Calculated properties

Formula & Case & Method & Remark & Result \\
\hline
polar Pca2₁ phase of HfO2 with 3.12 cat.% Ba and compensating vacancies on 1.56% of O sites & (111) thin film under +1% epitaxial strain, equal biaxial, one Hf31BaO63 SQS supercell, single-domain, Cartesian 1 along the longest lattice vector of the polar cell, 3 along +P with fluorite as the zero of polarization & DFT-LDA & not checked against measurements & second-order elastic constant C11 381 GPa; second-order elastic constant C22 374 GPa; second-order elastic constant C33 374 GPa; second-order elastic constant C23 123 GPa; second-order elastic constant C13 116 GPa; second-order elastic constant C12 144 GPa \\
amorphous Al2O3 with 7.2 OH/nm² & MoCl5 adsorbed on a full inhibitor layer of pivalic acid (bound by tBuCOOH + OH* → C5H9O2* + H2O; 3.6 per nm²), less one molecule per cell,, 1.11 nm² periodic slab, gas held at 10 Pa & transition-state theory on r²SCAN+rVV10 & not checked against measurements; one patch of a glass that a learned potential made; the slab has a lower form; with estimated vibrations & lg θeq for molecular adsorption at 400 °C, with no reactions considered -7.7 \\
organosilicate glass (SiCOH) with one methyl group to three Si (modelled as Si30C10O55H30) & reaction Si-O + NH3 → Si-NH2 + H-O of one molecule with one Si-O bond, at one 1.63 Å bond picked for a low transition state, with the attacked Si bonded to 4 O, and the leaving O to 2 Si at an angle of 126° to the bond & transition-state theory on r²SCAN+rVV10 & not checked against measurements; the glass is a bond-switching model; no tunnelling or back reaction & log10 of the frequency factor in s⁻¹ at 900 °C, zero-point term included 10.1 \\
H⁻ + NiCl dissociation channel of isolated NiHCl⁻ & - & ωB97M-V//ωB97X-D3(BJ) & not checked against measurements; an electronic state is unsure & dissociation energy at 0 K 4.10 eV \\